Computed values

When Zr2TiWN4 (space group C2/m) is calculated with r2SCAN meta-GGA, the a-axis lattice constant is 10.21 Å, the b is 3.135 Å, the unit-cell parameter c is 5.559 Å, the mass per unit volume is 8.957 g/cc, the avg. NN distance r$_{NN}$ is 2.165 Å and the β (conventional cell) is 101.5 degrees.
We ran HSE06+D3 on SbSe2 (space group C2/m) (+3% biaxial strain in the (001) plane) and found that its a-axis lattice constant is 11.67 Å, its b is 4.144 Å, its unit-cell parameter c is 7.985 Å, its mass per unit volume is 5.204 g/cc, its avg. NN distance r$_{NN}$ is 2.495 Å and its minimum first-shell coordination distance d$_{min}$ of Sb is 2.562 Å.
We ran HSE06+D3 on XeF4 (space group I4/m) (at 4 GPa) and found that its a-axis lattice constant is 5.314 Å, its unit-cell parameter c is 4.959 Å, its mass per unit volume is 4.916 g/cc, its avg. NN distance r$_{NN}$ is 1.945 Å, its minimum first-shell coordination distance d$_{min}$ of F is 1.945 Å and its longest F–X distance (X = first-shell neighbor) is 1.945 Å. As measured, XeF4 (solid, P21/c) at ambient pressure has a density of 4.04 g/cm³ (298 K).
When Sr$_3$Bi$_2$Se$_6$ (strontium bismuth selenide) (space group R-3m) (-1.2% uniaxial strain along [1-100]) is calculated with r2SCAN+D3(BJ), the a-axis lattice constant is 4.262 Å, the unit-cell parameter c is 61.68 Å, the mass per unit volume is 5.886 g/cc, the avg. NN distance r$_{NN}$ is 2.999 Å, the minimum first-shell coordination distance d$_{min}$ of Se is 2.866 Å and the longest Se–X distance (X = first-shell neighbor) is 3.127 Å.
We ran r2SCAN meta-GGA on Sb3Te4 (space group P63/m) and found that its a-axis lattice constant is 11.22 Å, its unit-cell parameter c is 4.550 Å, its mass per unit volume is 5.862 g/cc and its avg. NN distance r$_{NN}$ is 2.912 Å.
When SmCo2P2 (space group I4/mmm, tetragonal) (+1.6% strain applied along the [001] axis) is calculated with DFT (PBEsol), the a-axis lattice constant is 3.788 Å, the unit-cell parameter c is 9.777 Å, the mass per unit volume is 7.816 g/cc, the avg. NN distance r$_{NN}$ is 2.366 Å, the minimum first-shell coordination distance d$_{min}$ of Sm is 2.977 Å and the longest Sm–X distance (X = first-shell neighbor) is 3.092 Å.
We ran DFT (PBEsol) on uranium iron germanide (UFe2Ge2) (space group I4/mmm, No. 139) and found that its a-axis lattice constant is 3.986 Å, its unit-cell parameter c is 9.470 Å, its mass per unit volume is 10.92 g/cc, its avg. NN distance r$_{NN}$ is 2.453 Å, its minimum first-shell coordination distance d$_{min}$ of Fe is 2.297 Å and its longest Fe–X distance (X = first-shell neighbor) is 2.297 Å. Experiment gives it a = 4.024, c = 9.964 Å (ThCr2Si2 type).
We ran HSE06 hybrid DFT on SrMgZnF$_6$ (strontium magnesium zinc fluoride) (space group P312) (+0.5% biaxial strain in the (0001) plane) and found that its a-axis lattice constant is 5.333 Å, its unit-cell parameter c is 5.178 Å, its mass per unit volume is 3.793 g/cc, its avg. NN distance r$_{NN}$ is 2.051 Å, its minimum first-shell coordination distance d$_{min}$ of Mg is 1.993 Å and its longest Mg–X distance (X = first-shell neighbor) is 1.993 Å.
We ran HSE06 hybrid DFT on NaTiSe$_4$ (sodium titanium selenide) (space group P2$_1$/c) (+2% biaxial strain in the (010) plane) and found that its a-axis lattice constant is 13.31 Å, its b is 7.276 Å, its unit-cell parameter c is 13.36 Å, its mass per unit volume is 4.142 g/cc, its avg. NN distance r$_{NN}$ is 2.483 Å and its minimum first-shell coordination distance d$_{min}$ of Na is 2.995 Å.
We ran r2SCAN meta-GGA on CuMo8 (space group I4/mmm) and found that its a-axis lattice constant is 9.352 Å, its unit-cell parameter c is 3.147 Å, its mass per unit volume is 10.03 g/cc, its avg. NN distance r$_{NN}$ is 2.692 Å, its minimum first-shell coordination distance d$_{min}$ of Cu is 2.714 Å and its longest Cu–X distance (X = first-shell neighbor) is 2.714 Å.
When RbKBa$_2$P$_2$ (rubidium potassium barium phosphide) (space group P-4m2) is calculated with HSE06 hybrid DFT, the a-axis lattice constant is 5.450 Å, the unit-cell parameter c is 7.705 Å, the mass per unit volume is 3.346 g/cc and the avg. NN distance r$_{NN}$ is 3.330 Å.
We ran r2SCAN meta-GGA on Na4Y2ScInS8 (space group C2/m) (+1% biaxial strain in the (100) plane) and found that its a-axis lattice constant is 13.41 Å, its b is 7.855 Å, its unit-cell parameter c is 8.057 Å, its mass per unit volume is 3.252 g/cc, its avg. NN distance r$_{NN}$ is 2.710 Å and its minimum first-shell coordination distance d$_{min}$ of Y is 2.727 Å.
When Ag$_5$Pd$_5$Sn$_2$ intermetallic (space group Pmmm) is calculated with r2SCAN meta-GGA, the a-axis lattice constant is 4.176 Å, the b is 4.178 Å, the unit-cell parameter c is 11.66 Å, the mass per unit volume is 10.69 g/cc and the avg. NN distance r$_{NN}$ is 2.820 Å.
We ran r2SCAN meta-GGA on In$_2$TeS (space group Ima2) (+1.2% biaxial strain in the (001) plane) and found that its a-axis lattice constant is 6.933 Å, its b is 8.480 Å, its unit-cell parameter c is 8.240 Å, its mass per unit volume is 5.338 g/cc, its avg. NN distance r$_{NN}$ is 2.822 Å and its minimum first-shell coordination distance d$_{min}$ of In is 2.504 Å.
When Nb4Cr2IrRh (space group P4/mmm) is calculated with DFT (PBEsol), the a-axis lattice constant is 3.088 Å, the unit-cell parameter c is 12.58 Å, the mass per unit volume is 10.67 g/cc and the avg. NN distance r$_{NN}$ is 2.661 Å.
When Y$_2$Ni$_2$Zn intermetallic (space group Immm) is calculated with r2SCAN meta-GGA, the a-axis lattice constant is 4.215 Å, the b is 5.352 Å, the unit-cell parameter c is 8.100 Å, the mass per unit volume is 6.554 g/cc, the avg. NN distance r$_{NN}$ is 2.617 Å and the minimum first-shell coordination distance d$_{min}$ of Y is 2.806 Å.